formula  symmetry  system  functional  remark  result
α-NaFeO2-type SrHfN2  R-3m  interstitial Hf  r²SCAN with HSE06 band edges  further charges may be stable  (0/+1) donor level above the valence band 1.19 eV; (0/+1) donor level below the conduction band 0.00 eV
HfTi3O8  P-1  F on O's site, site 2i at 0.42 0.63 0.65  r²SCAN with HSE06 band edges  further charges may be stable  emission linewidth at 300 K for hole capture by the 0 charge state 0.54 eV